Calculated properties

Formula & Symmetry & Theory & Result \\
\hline
Cl4 F2 Rb2 U1 & C2/m & r2SCAN+U & electric field gradient V$_{zz}$ at Rb 1.96 ×10²¹ V/m²; Rb-site field-gradient asymmetry parameter 0.71; absolute value of eQV_zz/h at the rubidium nucleus 6.33 MHz; highest nuclear quadrupole resonance frequency of rubidium 3.42 MHz; electric field gradient V$_{zz}$ at Cl 3.82 ×10²¹ V/m²; Cl-site field-gradient asymmetry parameter 0.70 \\
Au3 Ge2 Sr1 & C2/m & r²SCAN & electric field gradient V$_{zz}$ at Sr 2.24 ×10²¹ V/m²; Sr-site field-gradient asymmetry parameter 0.91; absolute value of eQV_zz/h at the strontium nucleus 16.5 MHz; highest nuclear quadrupole resonance frequency of strontium 2.56 MHz \\